1. a-In-Ga-O (cation ratio In:Ga = 1:1), O atom (of a hydroxyl; neighbours Ga at 2.01 Å (which has 5 O), In at 2.13 Å (5 O), In at 2.44 Å (6 O); H at 0.982 Å; 0.98 Å from the defect) at interstitial H (charge -1; as a hydroxyl; nearest metals Ga at 2.3 Å, Ga at 2.5 Å, In at 2.6 Å, Ga at 2.6 Å and In at 2.9 Å): r2SCAN meta-GGA (remark: such values missed their lab check; a learned potential made the glass; metals trap two of the electrons, and in HSE06 such forms are almost never as stable as charge +1; includes a lasting rearrangement of the glass) ¹⁷O NMR quadrupolar coupling parameter C_Q -5.70 MHz, ηQ 0.55
2. a-HfO2 on a-InGa3Zn2O8, O vacancy with added 2 F (charge 0; 1.4 Å into the amorphous HfO2 from the interface; nearest its centre are F at 0.8 Å, F at 1.6 Å and Hf at 1.9 Å) in a stack: PBEsol on HSE06 geometries (remark: atoms' shifts narrowly missed their lab check; one small model of the interface; includes a wider rearrangement of the stack) defect-induced O 1s BE shift without final-state effects (one atom 3.0 Å from the defect center, 3rd highest signed value of the 3 site types there) -0.33 eV, defect-induced O 1s core-level binding energy shift (initial-state approximation, single atom at 3.0 Å from the defect centre, 2nd highest in value of 3 groups there) -0.07 eV, initial-state ΔBE(O 1s) due to the defect (single atom, highest ΔBE of 3 site types 3.0 Å from defect center) 0.25 eV, initial-state O 1s XPS shift produced by the defect at a single atomic site 3.1 Å from its center -0.49 eV, initial-state Hf 4f XPS shift produced by the defect at a single atomic site 3.1 Å from its center -0.08 eV, initial-state O 1s XPS shift produced by the defect at a single atomic site 3.2 Å from its center -0.21 eV